First-principles data

SrTa2O6, (010) film, about 8 Å thick (on the ordered crystal's own axes), with Sb for the outermost Ta by sX-LDA => ionization potential 8.06 eV